DFT results

1. short-circuited Mo(110)/Hf₀.₅Zr₀.₅O₂(001)/Mo(110) capacitor with a polar Pca2_1 film, N = 8 cation planes, ordered alloy, bcc Mo strained to the film, abrupt monodomain model, polarization counted from cubic fluorite, pointing away from the bottom interface, one added H between cation planes 6 and 7 counted up from the bottom, one per 79 Å², neutral supercell: r2SCAN+rVV10 (remark: not checked against measurements) added-H to nearest-Zr distance (relaxed) 2.42 angstrom, added-H to nearest-O distance (relaxed) 0.97 angstrom, added-H to nearest-Hf distance (relaxed) 2.64 angstrom